Simulation summary

[PBEsol] monoclinic YGaSc3InN6 (Cm): mean distance from Y to its 6 nearest neighbours = 2.318 Å, mean distance from Ga to its 6 nearest neighbours = 2.242 Å
[PBE] monoclinic Y2GeSiO7 (Cm): mean distance from Y to its 6 nearest neighbours = 2.287 Å
[PBEsol] monoclinic Y2Sc3N5 (C2/m): mean distance from Y to its 6 nearest neighbours = 2.364 Å
[PBE] YAlSc4N6 (Cm): mean distance from Y to its 6 nearest neighbours = 2.347 Å, mean distance from Al to its 6 nearest neighbours = 2.182 Å